NH$_{2}$- and NH-covered beta-phase Si$_{3}$N$_{4}$(0001) (6.0 and 6.0 per nm², respectively), C atom (in C4H10AlO; bonded to 3 H and Al) of the adsorbed product of the step N-H* + AlMe2(OiPr) → N-AlMe(OiPr)* + CH4, coverage 0.67 per nm² / PBEsol ΔSCF on r2SCAN+rVV10 geometries (remark: its lab check passed, but had no case like this; the product may have lower forms) / C 1s BE (vs. E$_{vac}$ of the adsorbate-free surface, one-point calibration to experiment) 287.50 eV
the gas-phase ion-pair formation e⁻ + RuCl3(NH2) → RuCl3⁻ + NH2⁺ + e⁻ / B2GP-PLYP-D3(BJ)//ωB97X-D3(BJ) (remark: not checked against measurements) / thermodynamic threshold (T = 0 K) 10.10 eV
OH-covered a-SiO$_{2}$ with 4.1 OH nm⁻², reaction O-H* + O-ZrCl3* → (O)2ZrCl2* + HCl (later ligand exchange; following O-H* + ZrCl4 → O-ZrCl3* + HCl; the grafted Zr is bonded to one O and one OH of the surface), 1.45 nm² cell / transition-state theory on ωB97M-V//r2SCAN+rVV10 with a CCSD(T) cluster correction (remark: r2SCAN+rVV10 missed its lab check on barriers; a higher saddle may lie on the way; one patch of a glass that a learned potential made; the products lie above the transition state; the saddle may be that of another motion) / decadic logarithm of the kinetic constant for passing over the barrier, k in s⁻¹, at 100 °C 6.4 / decadic logarithm of the kinetic constant for passing over the barrier, k in s⁻¹, at 200 °C 7.7 / decadic logarithm of the kinetic constant for passing over the barrier, k in s⁻¹, at 300 °C 8.6 / decadic logarithm of the kinetic constant for passing over the barrier, k in s⁻¹, at 400 °C 9.2
monoclinic zirconia, $\mathrm{W_{i}}$ / r2SCAN meta-GGA / Bader charge on W for defect charge state q = 0 1.05 e
gas-phase reaction La(allyl)3 → La(allyl)2 + allyl / PBE0-D3(BJ) / d$_{min}$(La-C) to the leaving ligand in the reactant 2.650 Å / largest La-C separation between the centre and the leaving ligand in the reactant 2.761 Å / total Mayer-Wiberg bond order to the leaving ligand 1.03 / q$_{Bader}$(leaving ligand) in the reactant -0.61 e / electronic dissociation energy to frozen fragments 326 kJ/mol
SiCl4 adsorbed on fluorinated hexagonal La2O3(0001), with 15.0 F per nm², coverage 0.83 per nm², intact / r2SCAN+rVV10 (remark: one of several forms of this termination; the surface is metastable, as it has a lower form) / total Bader charge summed over the adsorbate atoms, net of nuclear charge 0.05 e / vacuum-level change caused by the adsorbate -0.29 eV
amorphous Ga$_{2}$O$_{3}$, O atom (bonded to 3 Ga at 1.84 to 1.94 Å) (the higher in coupling of 2 such), defect-free, quenched sample 4 / r2SCAN meta-GGA (remark: such values missed their lab check; a learned potential made the glass) / C_Q (e²qQ/h) of ¹⁷O 5.70 MHz / quadrupole asymmetry parameter η 0.24
Ge–Si bond scission in aqueous GeH$_{2}$(SiH$_{3}$)-SiH$_{3}$, a molecular model of SiGe, by H2O with the aid of HF, 3 further explicit waters, etchant at 1 mol/L, direct path with no adduct / ωB97M-V/SMD//B3LYP-D4 (remark: this method missed its lab check) / relative electronic energy of the pre-reactive complex (separated reactants set to zero) -22.9 kJ/mol / electronic energy of the transition state relative to the separated reactants (Si-F forms, Ge-O forms, Ge-Si breaks and H transfer) 140.6 kJ/mol / electronic energy of the post-reactive complex measured from the reactants at infinite separation -12.0 kJ/mol
process InCl$_{2}$(NH$_{3}$)(g) + e⁻ → InCl(NH$_{3}$)(g) + Cl⁺(g) + 2e⁻ / ωB97M-V//ωB97X-D3(BJ) (remark: not checked against measurements) / thermodynamic threshold (T = 0 K) 15.32 eV
the reaction Ta(NH2)Cl4* → Ta(NH)Cl4* + H* on N-terminated ε-TaN(10-11) / rev-vdW-DF2 (remark: a lower path, on which other bonds change too, may exist; the barrier may be far too high, as the path may not begin at the reactant's lowest pose) / d$_{TS}$(N-H), breaking bond 1.42 Å / magnitude of the imaginary frequency at the transition state in the rigid-slab approximation 1414 cm⁻¹ / net adsorbate charge at the transition state from Bader analysis -0.86 e / zero-point energy contribution to the forward activation barrier -0.16 eV
one Au atom on a perfect hexagonal SiO$_{2}$ bilayer sheet without a substrate / HSE06+rVV10 on r2SCAN+rVV10 geometries (remark: not checked against measurements) / energy barrier for passing through the monolayer from its lowest-energy site 0.83 eV
amorphous InGaZnO4 of low density (4.75 g/cm³), O atom (bonded to 1 Ga and 2 Zn; 2.92 Å from the defect) at interstitial H (charge +1; as a hydroxyl; nearest metals Ga at 2.2 Å, Zn at 2.3 Å, Zn at 2.4 Å, In at 3.1 Å and Ga at 3.1 Å) / LAK on r2SCAN geometries (remark: such values missed their lab check; a learned potential made the glass; includes a lasting rearrangement of the glass) / C_Q (e²qQ/h) of ¹⁷O 4.90 MHz
N at the asymmetric 82° grain boundary (-1 3 -2)/(-1 0 1) in C54 TiSi2, lowest arrangement found, 4.97 solute atoms per nm², with a the shortest axis and c the longest / r2SCAN + Landauer transport (remark: this method missed its lab check on pure metals' clean boundaries; the solute changed the boundary's structure; a lower structure may exist) / excess specific resistance relative to the clean boundary 0.29 fΩ m² / area-normalized resistance 2.30 fΩ m² / 1 − T̄ for electrons incident from the (-1 3 -2) grain (T̄ = mean transmission probability) 58.9 % / 1 − T̄ for electrons incident from the (-1 0 1) grain (T̄ = mean transmission probability) 59.9 % / specific Landauer conductance (per unit area) 0.2587 ×10¹⁵ S/m²
ilmenite-structured CdZrO$_{3}$, stress-free, space group R-3 / HSE06 on r2SCAN+rVV10 geometries (remark: not checked against measurements; the ilmenite-type cell's phonons weren't tested) / calculated bandgap energy 4.88 eV
the reaction cyclo[CCHCH(O)CHCH]* → CHCH(O)CHCHC* on W(110) / r2SCAN+rVV10//rev-vdW-DF2 (remark: the same calculation in rev-vdW-DF2 missed its lab check) / activation energy from the adsorbed reactant 0.41 eV
gaseous HfEt(NMe2)2, name: bis(dimethylamido)(ethyl)hafnium / binary-encounter-Bethe (BEB) theory on Hartree-Fock orbitals with an ωB97M-V threshold (remark: not checked against measurements; Hartree-Fock's electronic state may differ from DFT's) / electron-impact ionization rate constant (Maxwellian EEDF, T$_{e}$ = 2 eV) 2.1e-15 m³/s / electron-impact ionization rate constant (Maxwellian EEDF, T$_{e}$ = 3 eV) 9.6e-15 m³/s / electron-impact ionization rate constant (Maxwellian EEDF, T$_{e}$ = 5 eV) 4.5e-14 m³/s / electron-impact ionization rate constant (Maxwellian EEDF, T$_{e}$ = 10 eV) 2e-13 m³/s
[CeCl(H₂O)₇]3+ = [CeCl(OH)(H₂O)₆]2+ + H+ (aqueous) / PBE0-D3(BJ)/SMD//B3LYP-D4 with 12 explicit outer waters (remark: the same calculation in ωB97M-V/SMD missed its lab check; the method's mean absolute error on like measurements is 2.2 log units) / −log K$_{a}$ at 25 °C -0.3
H-passivated Si(100)-2×1 with each dimer atom bonded to one H, reaction Si-H* + Hf(NEtMe)4 → Si-NEtMe* + HfH(NEtMe)3 (Hf(NEtMe)4 = tetrakis(ethylmethylamido)hafnium), 1.18 nm² cell / r2SCAN+rVV10 (remark: not checked against measurements) / ΔE, separated reactants → adsorbed products -0.44 eV / ΔE$_{rxn}$ (separated reactants → separated products) 0.40 eV / reaction energy for desorption of the gaseous product 0.84 eV
gallium arsenide (GaAs) (F-43m, no. 216), substitutional Sn on the As sublattice at an anti-phase boundary on (110), after sliding sideways from the ideal structure, charge -1 / r2SCAN (VASP) (remark: not checked against measurements; the reference site may not be converged) / E$_{seg}$ at the site nearest the fault plane, negative for binding -0.543 eV
the gas-phase protolysis SnCl4 + HI → SnCl3I + HCl / transition-state theory with Eckart tunneling on PBE0-D3(BJ)//ωB97X-D3(BJ) (remark: the same calculation in ωB97M-V missed its lab check on rates) / log10 of the high-pressure-limit rate constant (cm³ molecule⁻¹ s⁻¹) at 100 °C -20.8 / log10 of the high-pressure-limit rate constant (cm³ molecule⁻¹ s⁻¹) at 200 °C -19.1 / log10 of the high-pressure-limit rate constant (cm³ molecule⁻¹ s⁻¹) at 300 °C -17.9 / log10 of the high-pressure-limit rate constant (cm³ molecule⁻¹ s⁻¹) at 400 °C -17.1
a-GaZnO (Ga:Zn = 1:1), O atom (of those within 4 Å) whose 1s level changes most at an O vacancy holding one H (charge -1; with two electrons trapped on metals) / HSE06 ΔSCF on r2SCAN geometries (remark: not checked against measurements; a learned potential made the glass; without the cell's charged background, about 0.2 eV higher per unit of positive charge; most sites are probably less stable than at charge +1) / avg. ΔBE(O 1s) (6 sites, vs. mean O BE of the defect-free film) -0.55 eV / O 1s core-level shift (CLS) from the mean O 1s BE of the defect-free film, minimum across 6 sites -1.26 eV / ΔBE(O 1s) relative to the O mean in the defect-free film (max of 6 sites) 0.34 eV
monoclinic HfO2 (P21/c), C on O's site next to Si on Hf's site, charge +4, at a 3-fold site of O, C1 symmetry, local vibrational mode: the highest of 3, mainly a stretch of O-C / PBEsol at r2SCAN's lattice (remark: its lab check passed, but had no case like this) / ω$_{harm}$ 1495 cm⁻¹
aqueous reaction between the HF$_{2}$⁻ anion and Si(OH)$_{3}$-CH$_{2}$SiH$_{3}$ (a cluster analogue of SiC or SiCO) that breaks the Si–C linkage, 2 further explicit waters, etchant at 1 mol/L, associative path / r2SCAN-D4/SMD//B3LYP-D4 (remark: this method missed its lab check) / activation free energy at 25 °C (largest rise from the reactants or any earlier minimum) 139.4 kJ/mol / log10 of the pseudo-first-order Eyring rate constant per bond in s⁻¹ at 25 °C and 1 mol/L etchant -11.6
first intermediate in the aqueous cleavage of the Si-Si bond of SiH-Si at a corner of a ten-atom cage cut from silicon and capped with H, as on a (111) face (a cluster model of silicon) by F⁻, 3 further explicit waters, etchant at 1 mol/L, associative path; at this point: adduct / ωB97M-V/SMD//B3LYP-D4 / bond order (Wiberg) of the Si–Si linkage to the departing fragment 0.85 / net atomic charge of the silicon centre from intrinsic atomic orbitals 0.27 e / IAO atomic charge on the departing Si atom 0.10 e / Si-F Wiberg bond order (new bond) 0.17
fully Si–OH terminated 4H-SiC(0001) (one OH per top Si) after Cl replaces 6.1 × 10¹⁴ OH per cm², 0.98 nm² cell / r2SCAN+rVV10 (remark: from a provisional projection; on the hexagonally stacked one of this polytype's two terraces; the starting surface has a lower form) / pre-modification mean ICOHP of the back bonds to C that survive, at surface Si that becomes bonded to 1 added Cl -7.24 eV / bond-averaged ICOHP for intact back bonds from surface Si with 1 added Cl to neighboring C, after modification -7.11 eV
gaseous Os(OH)3, name: trihydroxoosmium / ωB97M-V//ωB97X-D3(BJ) (remark: a ground state's spin is unsure) / osmium 5d content of the orbital containing the added electron in the relaxed negative ion 91 % / oxygen 2p content of the orbital containing the added electron in the relaxed negative ion 5 % / excess-electron orbital RMS radius (optimised anion) 1.2 Å
intermetallic HfGa$_{2}$ (I4$_{1}$/amd, no. 141), r2SCAN structure / LAK / ⟨v$_{F}$⟩ 6.82 ×10⁵ m/s
α-alumina, $\mathrm{Na_{Al}}$, in its lowest form at each charge / HSE06 hybrid DFT (remark: not checked against measurements) / Ω$_{rel}$ at q = 0 9.7 Å^3
amorphous In-Ga-Zn-O (In:Ga:Zn = 4:1:1), O atom (bonded to 3 In and 1 Zn at 2.09 to 2.40 Å), defect-free, quenched sample 2 / r2SCAN with semicore states (remark: such values missed their lab check; a learned potential made the glass) / C_Q (e²qQ/h) of ¹⁷O 3.16 MHz
amorphous In-Ga-Zn-O (In:Ga:Zn = 2:1:1), 19 non-hydroxyl O atoms (those within 4 Å of the defect) at an O vacancy holding two H (charge +2; as one H on metal and a hydroxyl; the missing O was bonded to 3 In and 1 Zn; nearest metals Zn at 1.8 Å, In at 2.1 Å, In at 2.4 Å, In at 2.4 Å and Ga at 3.8 Å) / r2SCAN meta-GGA (remark: not checked against measurements; a learned potential made the glass; without the cell's charged background, about 0.2 eV higher per unit of positive charge) / average initial-state O 1s core-level binding energy shift relative to the same atoms in the defect-free structure 0.27 eV
electron-impact fragmentation of CHFBr gas into the cation CHBr⁺ and the atomic anion F⁻ / r2SCAN-D4//ωB97X-D3(BJ) (remark: not checked against measurements) / thermodynamic threshold (T = 0 K) 10.61 eV
isolated Ge⁰–Xe⁰ atom pair, lowest electronic state found, head-on collision, by centre-of-mass energy / scalar-relativistic LDA (remark: not checked against measurements) / internuclear separation at closest approach for E = 1000 eV 0.663 Å / internuclear separation at closest approach for E = 3000 eV 0.4688 Å